formula & space group & case & theory & result \\
\hline
(100) ordered MgSn$_{0.5}$Si$_{0.5}$N$_2$ surface & I$\bar{4}$ & 4.7 Å thick film & PBEsol & average nearest-neighbor distance 1.898 Å; film thickness t from the outermost nuclear positions 2.517 Å; smallest interatomic separation 1.749 Å \\
(110) chalcopyrite CuInTe$_2$ surface & - & 4.4 Å thick film & PBEsol & average nearest-neighbor distance 2.579 Å; film thickness t from the outermost nuclear positions 2.819 Å; smallest interatomic separation 2.505 Å \\
(0001) AuAg$_3$ surface & P6$_3$/mmc & 7.1 Å thick film & PBEsol & average nearest-neighbor distance 2.857 Å; film thickness t from the outermost nuclear positions 4.686 Å; smallest interatomic separation 2.848 Å \\
(110) chalcopyrite CuInSe$_2$ surface & - & 6.1 Å thick film & PBEsol & average nearest-neighbor distance 2.400 Å; film thickness t from the outermost nuclear positions 4.495 Å; smallest interatomic separation 2.321 Å \\
ZnGeN2 & P3m1 & (11-20) surface, 6.4 Å film & PBE & average nearest-neighbor distance 1.866 Å; film thickness t from the outermost nuclear positions 5.251 Å; smallest interatomic separation 1.769 Å \\
(100) Fe$_2$Co surface & Fmmm & 4.3 Å thick film & PBE & average nearest-neighbor distance 2.397 Å; film thickness t from the outermost nuclear positions 2.757 Å; smallest interatomic separation 2.389 Å \\
(11$\bar{2}$0) YAl$_3$N$_4$ surface & P3m1 & 8.2 Å thick film & PBE & average nearest-neighbor distance 1.909 Å; film thickness t from the outermost nuclear positions 7.481 Å; smallest interatomic separation 1.800 Å \\
ZrWC2 & P-6m2 & (11-20) surface, 4.6 Å film & PBEsol & average nearest-neighbor distance 2.077 Å; film thickness t from the outermost nuclear positions 3.179 Å; smallest interatomic separation 1.980 Å \\
orthorhombic SnSe & Pnma & sheet, number of layers: 1 & rev-vdW-DF2 & average nearest-neighbor distance 2.722 Å; vertical distance between the top and bottom atoms 2.804 Å; a 4.271 Å; cell length b 4.343 Å \\
(010) Pt$_6$STe$_5$ surface & Cm & 5.8 Å thick film & PBEsol & average nearest-neighbor distance 2.512 Å; film thickness t from the outermost nuclear positions 5.060 Å; smallest interatomic separation 2.336 Å \\
(100) orthorhombic OsB$_2$ surface & - & 8.6 Å thick film & PBEsol & average nearest-neighbor distance 1.890 Å; film thickness t from the outermost nuclear positions 7.042 Å; smallest interatomic separation 1.710 Å \\
(100) K$_3$PtO$_2$ surface & P4$_2$/mnm & 9.4 Å thick film & PBE & average nearest-neighbor distance 2.259 Å; film thickness t from the outermost nuclear positions 8.041 Å; smallest interatomic separation 1.897 Å \\